SiO2/4H-SiC structure (polar faces) after nitridation, C atom (bonded to 1 H at 1.09 Å and 3 Si at 1.98 to 2.01 Å; 4.8 Å from the defect's centre; 0.5 Å into the amorphous SiO2 from the interface at the Si face (0001) of 4H-SiC) at interstitial H (charge -1; 5.3 Å into the amorphous SiO2 from the interface at the Si face (0001) of 4H-SiC) in a stack by HSE06 (remark: one small model of the interface; atoms move off their sites) => carbon partial atomic charge (IAO scheme, ground state) -0.79 e